Formula	Symmetry	Case	Functional	Remark	Result
Zr2TiN3	Immm	-	DFT (LDA)	doubtful: it includes the strain energy of another functional's geometry	ΔE_mix vs. Fm3̄m ZrN and Fm3̄m TiN 58.06 meV atom⁻¹
InGa4Al2Sb7	Cm	neutral Sb vacancy (site 7 of 7), 42-atom cell, from the pure elements	DFT-PBE	doubtful: it includes the strain energy of another functional's geometry	E_form 2.28 eV
MgPbS2	Pmmn	-	DFT-PBE	-	calculated smallest direct gap 1.537 eV
titanium monoaluminide	-	thin film exposing the (110) face, roughly 8 Å in thickness, a {100} face of the cubic parent, outermost aluminum substituted with gallium	DFT-PBE	-	electronic DOS in a window of about ±0.2 eV centered on the Fermi energy 0.973 states/eV per atom; spin polarization near the Fermi level 3.95 %; largest local spin magnetic moment μ_spin 0.426 Bohr magnetons
Hf₁₀CuSn₇	No. 162	neutral Sn on the Hf site (Sn(Hf)) (14-fold site), supercell of 36 atoms	DFT-PBE	-	mean radial displacement of the defect's first coordination shell (positive outward) 0.023 Å; maximum host-atom displacement 0.124 Å
ScGaAl₂N₄	No. 156	Si-on-Al substitution (Si(Al)) (site 1 of 2), 1 in every 8 substituted	DFT-PBEsol	-	lattice parameter a 3.195 Å; c-axis lattice parameter 10.46 Å; average of the 4 shortest interatomic distances from the doping site 1.799 Å; lattice volume change on a per-atom basis -0.387 %
HfSn3S8	C2/m	sheet, 2 layers	PBE+D3(BJ)	-	ionization potential (IP) 6.57 eV
PbSbO2Cl	Cmcm	(100) surface, 5.7 Å film	DFT-PBE	-	EA 4.25 eV
PdNi5Al6	C2/m	(001) surface, 18.4 Å film	DFT-PBEsol	-	E_surf 1.80 J m⁻²
CsCl-type LaZn	Pm-3m	(110) surface, 8.0 Å film	PBE+D4	-	workfunction 3.10 eV
CdIn2Se2S2	C2	-	DFT-HSE06	doubtful: it includes the strain energy of another functional's geometry	ΔE_mix vs. I4̄ CdIn₂Se₄ and I4̄ CdIn₂S₄ 2.611 meV atom⁻¹
CSi₄	No. 12	neutral C on the Si site (C(Si)) (site 2 of 4), silicon-rich, 30 atoms/cell	DFT-r2SCAN	-	E_form -1.18 eV